RPBE//rev-vdW-DF2 gives SiIOCH(CH3)2 on the Si/Ti-terminated (0001) surface of Ti5Si3 (remark: the same calculation in rev-vdW-DF2 missed its lab check; the program warned about an electronic state) a formation energy (against CH4(g), H2O(g), SiH4(g), HI(g) and H2(g)) of 0.11 eV.